| formula | case | theory | remark | harmonic O-H stretching frequency [1/cm] | O–H bond distance [Å] | H Bader charge [e] |
|---|---|---|---|---|---|---|
| H_i in amorphous InGaZnO$_{4}$ | charge -1, as a hydroxyl whose O is bonded to Zn at 2.04 Å, Ga at 2.06 Å, Ga at 2.20 Å, with the next O 1.86 Å from H | r²SCAN | a learned potential made the glass; this method's wavenumbers just missed their lab check | 3501 | 0.977 | 0.60 |
| interstitial H in amorphous In-Zn oxide (In:Zn = 1:1) | charge +1, as a hydroxyl whose O is bonded to Zn at 2.03 Å, In at 2.22 Å, In at 2.41 Å, with the next O 1.84 Å from H | r²SCAN | a learned potential made the glass; this method's wavenumbers just missed their lab check | 3448 | 0.980 | 0.58 |
| H interstitial in amorphous In-Ga-Sn-O (In:Ga:Sn = 4:1:1) | charge +1, as a hydroxyl whose O is bonded to In at 2.21 Å, In at 2.29 Å, In at 2.34 Å, with the next O 2.1 Å from H | r²SCAN | a learned potential made the glass; this method's wavenumbers just missed their lab check | 3516 | 0.979 | 0.60 |
| H at an interstitial site in amorphous In-Ga oxide (In:Ga = 1:2 at. ratio) | charge +1, as a hydroxyl whose O is bonded to Ga at 1.87 Å, In at 2.18 Å, with the next O 1.59 Å from H | r²SCAN | a learned potential made the glass; this method's wavenumbers just missed their lab check | 3270 | 0.984 | 0.63 |
| interstitial H in amorphous In-Ga oxide (In:Ga = 1:1) | charge +1, as a hydroxyl whose O is bonded to In at 2.11 Å, In at 2.12 Å, with the next O 1.8 Å from H | r²SCAN | a learned potential made the glass; this method's wavenumbers just missed their lab check | 3560 | 0.973 | 0.62 |
| H interstitial in amorphous In-Ga-Zn-O (In:Ga:Zn = 1:4:1) | charge -1, as a hydroxyl whose O is bonded to Ga at 1.94 Å, In at 2.36 Å, with the next O 2.43 Å from H | r²SCAN | a learned potential made the glass; this method's wavenumbers just missed their lab check | 3699 | 0.968 | 0.57 |
| H interstitial in amorphous In-Ga-Zn-O (In:Ga:Zn = 1:2:1) | charge -1, as a hydroxyl whose O is bonded to In at 2.20 Å, In at 2.20 Å, Ga at 2.29 Å, with the next O 1.67 Å from H | r²SCAN | a learned potential made the glass; this method's wavenumbers just missed their lab check | 3132 | 0.994 | 0.62 |
| interstitial H in amorphous In-Ga oxide (In:Ga = 3:1) | charge -1, as a hydroxyl whose O is bonded to Ga at 1.85 Å, In at 2.27 Å, In at 2.40 Å, with the next O 1.99 Å from H | r²SCAN | a learned potential made the glass; this method's wavenumbers just missed their lab check | 3548 | 0.977 | 0.62 |